{"formula": "Ba5LaS6", "sg": "C2/m", "case": "(010) surface, ending in 2 Ba over 2 S", "xc": "r²SCAN+rVV10", "surface formation energy [J m⁻²]": 0.80}
{"formula": "ScLaSi", "sg": "I4/mmm", "case": "(001) facet, La-terminated, with Si beneath", "xc": "DFT (r2SCAN)", "surface formation energy [J m⁻²]": 0.62}
{"formula": "SnPdAg₂F₈", "sg": "P1̄", "case": "(100) facet, Ag-terminated, with F beneath", "xc": "DFT (r2SCAN)", "surface formation energy [J m⁻²]": 0.35}
{"formula": "beta-lithium gallate", "case": "(100) facet, LiGaO₂-terminated, with LiGaO₂ beneath", "xc": "DFT (r2SCAN)", "surface formation energy [J m⁻²]": 1.50}
{"formula": "T-YTaO4", "sg": "I41/a", "case": "(001) surface, ending in 2 O over YTa", "xc": "DFT (r2SCAN)", "surface formation energy [J m⁻²]": 1.05}
{"formula": "Sc6O", "sg": "P-31m", "case": "(2-1-11) surface, ending in 3 Sc over O", "xc": "DFT (r2SCAN)", "surface formation energy [J m⁻²]": 1.22}
{"formula": "PrPdSn", "sg": "P-62m", "case": "(10-10) surface, ending in half a plane of PrPdSn over Sn", "xc": "DFT (r2SCAN)", "surface formation energy [J m⁻²]": 1.17}
{"formula": "Ni₅Ce₂B₄", "sg": "C2/m", "case": "(001) facet, terminated by a half layer of Ni, with Ce beneath", "xc": "DFT (r2SCAN)", "surface formation energy [J m⁻²]": 1.45}
{"formula": "ZnTi6N4", "sg": "Cmcm", "case": "(130) surface, ending in half a plane of Zn over 3 Ti", "xc": "DFT (r2SCAN)", "surface formation energy [J m⁻²]": 1.75}
{"formula": "BiPdHo", "sg": "F4̄3m", "case": "(100) facet, terminated by a half layer of Pd, with HoBi beneath", "xc": "DFT (r2SCAN)", "surface formation energy [J m⁻²]": 1.05}
{"formula": "Zn₃Ho", "sg": "Pnma", "case": "(101) facet, Zn-terminated, with Ho beneath", "xc": "DFT (r2SCAN)", "surface formation energy [J m⁻²]": 1.38}
{"formula": "nickel sulfate", "sg": "Cmcm", "case": "(110) facet, terminated by a half layer of Ni, with O beneath", "xc": "r²SCAN+U", "surface formation energy [J m⁻²]": 0.96}
{"formula": "CoScSi₂", "sg": "Cmcm", "case": "(001) facet, Si-terminated, with ScCo beneath", "xc": "DFT (r2SCAN)", "surface formation energy [J m⁻²]": 1.73}
{"formula": "MnCu₆La₄S₁₀", "sg": "P1̄", "case": "(11̄3) facet, terminated by a half layer of S, with a half layer of S and La beneath", "xc": "DFT (r2SCAN)", "surface formation energy [J m⁻²]": 0.70}
{"formula": "K2TiF5", "sg": "Pnma", "case": "(010) surface, ending in half a plane of K2F over F", "xc": "r²SCAN+U", "surface formation energy [J m⁻²]": 0.41}
{"formula": "Ni₃Zn₂O₈", "sg": "C2/m", "case": "(110) facet, O-terminated, with O and Zn beneath", "xc": "r²SCAN+U", "surface formation energy [J m⁻²]": 1.43}